First-principles data

According to r²SCAN, the (001) surface plane of TlCsF₂ (space group C2/m) (16.2 Å thick) has an E_vac − E_CBM of 1.59 eV. At the r²SCAN level, Vac_Sn⁰ (site 2 of 2) in Sn₃Ca₉O₂ (space group P-3m1) (supercell size: 28 atoms, reference: pure elements) shows a formation enthalpy of 4.17 eV. At the WC level, a neutral Mg vacancy (site 1 of 3) in SrMg6Al2 (space group P4/mmm) (72-atom cell, from the pure elements) (remark: doubtful: it includes the strain energy of another functional's geometry) shows a formation enthalpy of 1.02 eV. At the HISS level, the (11-20) surface plane of Zr₃N₂ (space group R3m) (9.6 Å thick) (remark: doubtful: it includes the strain energy of another functional's geometry) shows a surface energy of 2.27 J/m^2. At the PBEsol level, the (10-10) surface plane of Ga₃RhCa₃Ge₂ (space group P-62m) (5.9 Å thick) shows a work function φ of 3.40 eV. At the PBEsol level, the (110) surface plane of AlAu₄Y₅ (space group P4/mmm) (7.5 Å thick) (remark: doubtful) shows a N(E) within ~0.2 eV of E_F of 0.787 states/eV per atom. At the SOGGA11 level, Zn_Cu in TiCu₂Rb₂S₄ (space group P4₂/mcm) (site fraction 1/8) shows a M_tot per cell of 0.901 μB and a maximum site-projected spin moment of 0.293 μB. According to r²SCAN, the (11-20) surface of HgZn3S3Se (space group R3m) (5.9 Å film) has a surface energy of 0.42 J/m^2. According to r²SCAN, Ca substituting for Li in LiIrF6 (space group R-3) (1 in 4) has a M_tot per cell of 7 μB and a maximum site-projected spin moment of 1.008 μB. At the HSE06 level, CsICl₆ (space group R-3m) shows a calculated widest DOS gap near the Fermi level E_F of 3.063 eV and a calculated occupied-unoccupied gap of 3.063 eV. According to PBEsol, the (100) surface plane of AlGaCu (space group P4/nmm) (22.4 Å thick) has a N(E) within ~0.2 eV of E_F of 0.348 states/eV per atom. At the WC level, Va_V⁰ (next to 8 V) in WV₃ (space group Fm-3m) (simulation box of 32 atoms) shows a N(E) within ~0.4 eV of E_F of 1.356 states/eV per atom.